Calculated properties

formula & space group & method & calculated bandgap [eV] \\
\hline
La3SiN4F & Pnma & HSE06 hybrid DFT & 3.03 \\